Calculations on tetragonal Ag2CdSnTe4 in I-4, No. 82 (temperature: 600, carriers: electrons, doping: 19) with r²SCAN yield an AMSET peak σS² along the most favourable axis divided by σS² along the least favourable axis at equal n-type doping and 600 K of 1.7, a ZT at optimal n-type doping (T = 600 K, assumed κL) of 0.24, a conduction-band deformation potential of 4.5 eV, a high-frequency dielectric constant ε∞ used in the AMSET calculation of 11.3 and a static dielectric constant used in AMSET of 13.7.
With r²SCAN, we obtain for orthorhombic Ba2GeAs2P2 in I212121, No. 24 (temperature: 600, carriers: electrons, doping: 19) an AMSET peak σS² along the most favourable axis divided by σS² along the least favourable axis at equal n-type doping and 600 K of 2.3, a ZT at optimal n-type doping (T = 600 K, assumed κL) of 0.54, a conduction-band deformation potential of 2.0 eV, a high-frequency dielectric constant ε∞ used in the AMSET calculation of 9.9, a static dielectric constant used in AMSET of 18.6 and an effective polar phonon frequency in energy units of 16 meV.